pseudomorphic Al0.25Ga0.75As on GaAs(001), As atom (bonded to 1 Al at 2.45 Å and 3 Ga at 2.46 Å; 0.7 Å into the GaAs from the interface) in a stack / hybrid DFT (HSE06) (remark: one small model of the interface; the alloy is an ordered stand-in) / intrinsic-atomic-orbital (IAO) charge of As (ground state): -0.14 e
In₀.₅Al₀.₅As coherently grown on (001)-oriented In₀.₅Ga₀.₅As, As atom (bonded to 2 Ga at 2.49 Å and 2 In at 2.62 Å; 9.5 Å into the In0.5Ga0.5As from the interface) in a stack / hybrid DFT (HSE06) (remark: one small model of the interface; the alloy is an ordered stand-in) / intrinsic-atomic-orbital (IAO) charge of As (ground state): -0.17 e
Al₂O₃/In-terminated InAs(001), As atom (bonded to 4 In at 2.67 to 2.91 Å; 1.7 Å into the InAs from the interface) in a stack / hybrid DFT (HSE06) (remark: one small model of the interface) / intrinsic-atomic-orbital (IAO) charge of As (ground state): -0.28 e
Al₂O₃/As-terminated In₀.₅Ga₀.₅As(001), As atom (bonded to 1 H at 1.51 Å, 1 Al at 2.44 Å, 1 Ga at 2.53 Å and 1 In at 2.65 Å; bonded to the added H; 1.4 Å into the In0.5Ga0.5As from the interface) at a regular As-As bond with added H (charge +1; 1.4 Å into the In0.5Ga0.5As from the interface) in a stack / hybrid DFT (HSE06) (remark: one small model of the interface; the alloy is an ordered stand-in) / intrinsic-atomic-orbital (IAO) charge of As (ground state): -0.12 e
AlAs coherently grown on (001)-oriented GaAs, As atom (bonded to 4 Ga at 2.46 Å; 9.2 Å into the GaAs from the interface) in a stack / hybrid DFT (HSE06) (remark: one small model of the interface) / intrinsic-atomic-orbital (IAO) charge of As (ground state): -0.08 e